With RPBE, we obtain for the (1 1 0) face of Bi2In5Te in I4/mcm, #140 (remark: relaxed again to a c axis 10% longer than its try's) an adsorption energy of atomic oxygen at the GGA-RPBE level of 0.76 eV, an E_ads of CO (RPBE) of -0.01 eV and a relative adsorption energy E_ad(O) − E_ad(CO) at the RPBE level of 0.76 eV.